DFT results

With DFT-HSE06, we obtain for H4NF in P-43m a lattice parameter a of 3.280 Å, a crystallographic density Dx of 1.743 g/cm3, a mean nearest-neighbour distance of 1.163 Å and an average bond length from F to its 4 closest atoms of 1.806 Å. In experiments on H4NF (hexagonal, P63mc), the density is 1.015 g/cm³.